Simulation summary

vdW-DF-cx predicts that a neutral Nb vacancy (next to 6 Se) in NbSSe [P-6m2] (cell size N_atoms = 24) has a density of states within about 0.4 eV of the Fermi energy of 0.576 states/eV per atom. GGA-PBE gives WNbSi₄ [P2₁/m] a density of states within about 0.4 eV of the Fermi energy of 0.256 states/eV per atom.